First-principles data

bare TiN(100), reaction [C11H19O2]* + Ru(EtCp)2 → EtCp* + [C11H19O2]Ru(EtCp)* (Ru(EtCp)2 = bis(ethylcyclopentadienyl)ruthenium) at a full inhibitor layer of 2,2,6,6-tetramethyl-3,5-heptanedione (enol) (bound by Hthd → C11H19O2* + ½ H2; 1.7 per nm²), 1.78 nm² cell, gas at 10 Pa / transition-state theory on r²SCAN+rVV10 (remark: not checked against measurements; from a constrained structure, not a true saddle; its electronic state is in doubt; the final products' energy is unknown; with estimated vibrations) / log10(net TOF / s⁻¹) at 150 °C, without competing reactions -66.8 / log10(net TOF / s⁻¹) at 250 °C, without competing reactions -54.2 / log10(net TOF / s⁻¹) at 350 °C, without competing reactions -45.7
amorphous HfO2 with 6.7 OH per nm², reaction O-[C5H10F3Si]* + Hf(NMe2)4 → O-Hf(NMe2)3* + [C5H10F3Si]NMe2 (Hf(NMe2)4 = tetrakis(dimethylamido)hafnium) at a full inhibitor layer of (dimethylamino)dimethyl(3,3,3-trifluoropropyl)silane (bound by SiMe2(C2H4CF3)(NMe2) + H* → SiC5H10F3* + C2H7N; 1.7 per nm²), less one molecule per cell,, 1.19 nm² cell, gas at 10 Pa / transition-state theory on optB88-vdW//r²SCAN+rVV10 (remark: not checked against measurements; an unconfirmed saddle; one patch of a glass that a learned potential made; the separated products may be too high; with estimated vibrations) / log10(net TOF / s⁻¹) at 150 °C, without competing reactions -10.0 / log10(net TOF / s⁻¹) at 250 °C, without competing reactions -7.6 / log10(net TOF / s⁻¹) at 350 °C, without competing reactions -7.6
bare Ru(0001) slab, reaction CoCp2 → Co(C5H5)* + C5H5* (CoCp2 = bis(cyclopentadienyl)cobalt) at a full inhibitor layer of acetic acid (bound by AcOH → C2H3O2* + ½ H2; 7.6 per nm²), A = 1.57 nm², P = 10 Pa / transition-state theory on optB88-vdW//r²SCAN+rVV10 (remark: not checked against measurements; an inhibitor lifts off the surface, over an unknown barrier; from a constrained structure, not a true saddle; includes a rearrangement of the surface; the final products' energy is unknown; the inhibitors move aside, over an unknown barrier; with estimated vibrations) / log10(net TOF / s⁻¹) at 150 °C, without competing reactions -53.5 / log10(net TOF / s⁻¹) at 250 °C, without competing reactions -43.5 / log10(net TOF / s⁻¹) at 350 °C, without competing reactions -36.7
amorphous SiO2 with 4.1×10¹⁴ OH/cm², reaction [C6H5O]* + Ru(tmm)(CO)3 → [C6H5O]Ru(tmm)(CO)2* + CO (Ru(tmm)(CO)3 = tricarbonyl(trimethylenemethane)ruthenium) at a full inhibitor layer of phenol (bound by phenol + OH* → C6H5O* + H2O; 4.1 per nm²), A = 1.45 nm², P = 10 Pa / transition-state theory on optB88-vdW//r²SCAN+rVV10 (remark: not checked against measurements; from a constrained structure, not a true saddle; one patch of a glass that a learned potential made; the final products' energy is unknown; the slab has a lower form; with estimated vibrations) / log10(net TOF / s⁻¹) at 150 °C, without competing reactions -48.1 / log10(net TOF / s⁻¹) at 250 °C, without competing reactions -39.2 / log10(net TOF / s⁻¹) at 350 °C, without competing reactions -33.2
bare Cu(111), reaction C12H28NSi* → CH2* + C11H26NSi* at a full inhibitor layer of (dimethylamino)dimethyl(octyl)silane (bound by SiMe2(nOct)(NMe2) → SiC12H28N* + ½ H2; 1.3 per nm²), 1.48 nm² cell / transition-state theory on rev-vdW-DF2//r²SCAN+rVV10 (remark: r2SCAN+rVV10 missed its lab check on layers' densities and losses; counts from a higher form of the layer; faster ways of decomposing weren't searched; no saddle was found; the product can fall back, so it assumes a further step that takes 1 s; the products may lie far above their lowest places; with estimated vibrations) / log10(net TOF / s⁻¹) at 150 °C, without competing reactions -16.9 / log10(net TOF / s⁻¹) at 250 °C, without competing reactions -13.7 / log10(net TOF / s⁻¹) at 350 °C, without competing reactions -11.5 / log10(net TOF / s⁻¹) at 450 °C, without competing reactions -9.9
bare W(110) slab, reaction [C4H12NSi]* + MoCp2H2 → H* + [C4H12NSi]MoH(C5H5)2* (MoCp2H2 = bis(cyclopentadienyl)dihydridomolybdenum) at a full inhibitor layer of bis(dimethylamino)dimethylsilane (bound by SiMe2(NMe2)2 → SiC4H12N* + C2H6N*; 1.3 per nm²), A = 1.48 nm², P = 10 Pa / transition-state theory on optB88-vdW//r²SCAN+rVV10 (remark: not checked against measurements; from a constrained structure, not a true saddle; other bonds change too; with estimated vibrations) / log10(net TOF / s⁻¹) at 150 °C, without competing reactions -25.9 / log10(net TOF / s⁻¹) at 250 °C, without competing reactions -21.1 / log10(net TOF / s⁻¹) at 350 °C, without competing reactions -17.8
amorphous Al2O3 with 7.2×10¹⁴ OH/cm², reaction O-H* + MoCl5 → O-MoCl4* + HCl at a full inhibitor layer of trimethoxy(phenyl)silane (bound by SiPh(OMe)3 + H* → SiC8H11O2* + CH4O; 1.8 per nm²), A = 1.11 nm², P = 10 Pa / transition-state theory on rev-vdW-DF2//r²SCAN+rVV10 (remark: not checked against measurements; one patch of a glass that a learned potential made; the slab has a lower form; with estimated vibrations) / log10(net TOF / s⁻¹) at 250 °C, without competing reactions -5.3 / log10(net TOF / s⁻¹) at 400 °C, without competing reactions -4.4 / log10(net TOF / s⁻¹) at 550 °C, without competing reactions -3.8